Simulation summary

formula & space group & functional & result \\
\hline
Ag1 Ba1 In1 Sn2(102) & I-4m2 & r2SCAN+rVV10 & surface energy 0.65 J/m² \\
Hf3 O8 Sn1 & P2 & HSEsol & formation energy -3.21 eV per atom \\
Li2CdSiTe4 & I-42m & HSE06+D3 & calculated least direct gap 2.26 eV; calculated band gap with spin-orbit coupling 1.90 eV; density 4.89 g/cm³; energy above competing phases 20 meV/atom \\
Hf7 Mg16 Nb1 O32(100) & C2/m & DFT (r2SCAN) & surface energy 1.16 J/m² \\